DFT results

formula  system  method  remark  result
4-atom Zn cluster on the bare α-Al2O3(0001) surface  most stable cluster geometry obtained, surface reaction not included  HSE06+D3(BJ)//r²SCAN+rVV10  the same calculation in r2SCAN+rVV10 missed its lab check  E_bind per atom, free-atom reference (positive = stable) 0.78 eV; dissociation energy into adsorbed 2-atom and 2-atom clusters 0.78 eV
a 2-atom Pt cluster on Si(111), with one CH3 on each top Si atom  lowest form found, unreacted with the surface  GGA-PBEsol  the same calculation in r2SCAN+rVV10 missed its lab check; rests on an intact structure that is metastable against reacting with the surface; the program warned about an electronic state  E_bind per atom, free-atom reference (positive = stable) 2.65 eV
niobium cluster (n = 5) on a monolayer MoS2 support  most stable cluster geometry obtained, surface reaction not included  rev-vdW-DF2  the same calculation in r2SCAN+rVV10 missed its lab check; rests on an intact structure that is metastable against reacting with the surface; the program warned about an electronic state  E_bind per atom, free-atom reference (positive = stable) 5.12 eV
a 4-atom W cluster on α-cristobalite SiO2(101) with 4.9 Si-CH3 per nm²  lowest form found, unreacted with the surface  HSE06+D3(BJ)//r²SCAN+rVV10  the same calculation in r2SCAN+rVV10 missed its lab check  E_bind per atom, free-atom reference (positive = stable) 3.46 eV; dissociation energy into adsorbed 2-atom and 2-atom clusters 5.21 eV
a 5-atom Nb cluster on Ru(0001)  lowest form found, unreacted with the surface  GGA-PBEsol  the same calculation in r2SCAN+rVV10 missed its lab check; the program warned about an electronic state  E_bind per atom, free-atom reference (positive = stable) 7.53 eV